PtSnSeS2 [No. 12] | r2SCAN+rVV10 | shortest distance from S to its first shell of neighbours 2.345 Å | longest distance from S to its first shell of neighbours 2.441 Å
MgY2Co2 [No. 71], at 1.5 GPa | DFT (r2SCAN) | volume 19 Å³/atom
stannite Cu2CdSnTe4 | hybrid DFT (HSE06) | calculated band gap 0.7 eV
NaNCO [R3m], at 5 GPa | DFT (r2SCAN) | change in volume -12.13 %
InGaO3 [Cmc21] | rVV10 | energy of formation -1.8 eV/atom
MoC [No. 63] | r2SCAN-L | density of states within about 0.2 eV of the Fermi level 0.518 states/eV per atom | mean Fermi velocity 5.609 10⁵ m/s
V4Mo3W [Fmmm] | DFT (PBEsol) | longitudinal speed of sound in a polycrystal 6.011 km/s | transverse speed of sound in a polycrystal 2.922 km/s | elastic Debye temperature 404.0 K
ordered GaP0.6Sb0.4 [No. 160], +2% (11-20) biaxial strain | DFT (PBEsol) (remark: without LO-TO splitting) | top optical phonon 340 cm-1
LaLuO3 [P-6m2] | DFT (PBEsol) | static permittivity 14; vs measured: LaLuO3 (perovskite, Pnma): static permittivity = 22 (single crystal)
CSe2 [Cmce], at 1.5 GPa | SCAN+rVV10 | volume 25 Å³/atom
Sr5Sb2OTe [No. 123], cell parameters taken from Ba5Sb2OTe | hybrid DFT (HSE06) | calculated band gap 1.6 eV
Ba2Ag2S2Se [No. 12], (001) plane strained biaxially by +3%, remaining dimensions unchanged | SevenNet-l3i5 (machine-learned potential) | energy relative to the unstrained cell 14.87 meV/atom | mean in-plane stress, positive in tension 2.533 GPa
Ag2CdSnS4 [No. 121] | MACE-MPA-0 (machine-learned potential) | energy of formation -0.4 eV/atom; vs measured: Ag2CdSnS4 (phase not stated): formation enthalpy = -383.3 kJ/mol (298 K)
W3Mn [No. 225] | DFT (PBEsol) | volume 14 Å³/atom
ScRhPtPd [No. 47] | DFT (LDA) | energy of formation -0.8 eV/atom
Ga4NAs2Sb [No. 121] | GLLB-SC (remark: doubtful) | hole mass (harmonic mean over directions) 0.123 m_e